DFT results

LAK + Boltzmann transport with a constant mean free path predicts that C14 Laves phase CaCd2 (geometry optimized at the r²SCAN level) (remark: the same calculation in r2SCAN missed its lab check) has an apparent carrier concentration from the magnitude of the mean Hall coefficient at 295 K of 0.646 ×10²² cm⁻³ and a μH/λ at 295 K (mean free path λ in nm) of 5.01 cm² V⁻¹ s⁻¹.
r²SCAN+SOC + Boltzmann transport with a constant mean free path gives LaRhAs (I4_1md, tetragonal) (geometry optimized at the r²SCAN level) (remark: the same calculation in r2SCAN missed its lab check) an apparent carrier concentration from the magnitude of the mean Hall coefficient at 295 K of 2.05 ×10²² cm⁻³ and a μH/λ at 295 K (mean free path λ in nm) of 1.39 cm² V⁻¹ s⁻¹.
HSE06 + Boltzmann transport with a constant mean free path predicts that Rh3Ga5 (P-1) (r2SCAN structure, axes a < b < c) (remark: the same calculation in r2SCAN missed its lab check) has an apparent carrier concentration from the magnitude of the mean Hall coefficient at 295 K of 2.04 ×10²² cm⁻³ and a μH/λ at 295 K (mean free path λ in nm) of 0.556 cm² V⁻¹ s⁻¹.
LAK + Boltzmann transport with a constant mean free path gives Heusler ScPd2Ga (geometry optimized at the r²SCAN level) (remark: the same calculation in r2SCAN missed its lab check; the lattice has imaginary phonons at 295 K in one or more functionals) an apparent carrier concentration from the magnitude of the mean Hall coefficient at 295 K of 6.18 ×10²² cm⁻³ and a μH/λ at 295 K (mean free path λ in nm) of 1.06 cm² V⁻¹ s⁻¹.